DFT results

We ran r2SCAN on Lu8FeGe3O20 (P1) and found that its magnetic moment per atom is 0.00 μB/atom.
We ran r2SCAN on Ni21Ga2B6 (Fm-3m) and found that its magnetic moment per atom is 0.07 μB/atom.
When LiSnTe₂ (R3̄m, rhombohedral) is calculated with r2SCAN+rVV10, the magnetic moment per atom is 0.00 μB/atom.
When Ge₃F₈ (P2₁/c, monoclinic) is calculated with r2SCAN+rVV10, the magnetic moment per atom is 0.00 μB/atom.
When orthorhombic LiMnO₂ is calculated with HSE06, the magnetic moment per atom is 0.00 μB/atom.
We ran r2SCAN on ScRuAl (P6̄m2, hexagonal) and found that its magnetic moment per atom is 0.00 μB/atom.
When rhombohedral SnTe is calculated with r2SCAN+rVV10, the magnetic moment per atom is 0.00 μB/atom.
When PtSi₁₅C₁₆ (Cm, monoclinic) is calculated with r2SCAN, the magnetic moment per atom is 0.00 μB/atom.
We ran r2SCAN on Mg₄(CN₂)N₂ (Pnma, orthorhombic) and found that its magnetic moment per atom is 0.00 μB/atom.
When Ba3PbO4 (Pmn21) is calculated with r2SCAN, the magnetic moment per atom is 0.00 μB/atom.
We ran r2SCAN on Cs₈Hg₇MnH₈F₄₈ (Cm, monoclinic) (remark: the magnetic order is undecided) and found that its magnetic moment per atom is 0.04 μB/atom.
We ran r2SCAN on La₄Zn₂O (I4/mmm, tetragonal) and found that its magnetic moment per atom is 0.00 μB/atom.